First-principles data

| formula | symmetry | system | functional | result |
|---|---|---|---|---|
| AlGa4In3Sb8 | Pm, no. 6 | - | PET-OMat-S (machine-learned potential) | volume per atom 32.4 A^3/atom |
| Cu4KSe3 | P4/mmm, no. 123 | uniaxially strained by +1.2% along [100] | MACE-MPA-0 (machine-learned potential) | strain-induced change in total energy 0.404 meV/atom; σ_uniaxial (tensile > 0) 0.521 GPa |